| Formula | Space group | Method | Mass density [g/cm^3] | Cohesive energy (E_coh) [eV atom⁻¹] | DOS(EF) [per eV per atom] |
|---|---|---|---|---|---|
| AcPPd | No. 109 | DFT-r2SCAN | 8.82 | 5.04 | 0.236 |